Computed values

| formula | space group | case | functional | remark | ²⁹Si isotropic hyperfine coupling constant [MHz] | axial component b of the ²⁹Si hyperfine tensor (A∥ = a + 2b) [MHz] |
|---|---|---|---|---|---|---|
| c-elemental silicon | - | C_Si–S_Si pair, charge +1, spin 1/2, about C3v symmetry, nucleus: Si with 4 Si at 2.36 Å, 7.19 Å from the atom with the most spin, mean of 3 alike | PBEsol on HSE06 geometries | sensitive to the k-mesh; the isotropic part lacks core polarization | -1.23 | -1.03 |
| β-Si3N4 | P63/m | vacancy of Si, charge 0, spin 1, about Cs symmetry, nucleus: Si with 4 N at 1.71 to 1.74 Å, 1.71 Å from the atom with the most spin, mean of 2 alike | r2SCAN on HSE06 geometries | the isotropic part lacks core polarization | 15.2 | -0.25 |
| sinoite (disilicon dinitride oxide) | - | v_O–v_Si pair, charge 0, spin 1, about C1 symmetry, nucleus: Si with 1 O at 1.64 Å and 3 N at 1.71 to 1.74 Å, 4.55 Å from the atom with the most spin | HSE06 | the ground state is unsure; the isotropic part lacks core polarization | 9.26 | -0.97 |
| 4H-carborundum | P63mc | Cr_Si center, 4H polytype, charge -1, spin 3/2, on the quasi-cubic site of Si, about Cs symmetry, nucleus: Si with 4 C at 1.86 to 1.91 Å, 3.13 Å from the atom with the most spin | PBEsol on HSE06 geometries | the isotropic part lacks core polarization | -13.4 | -0.75 |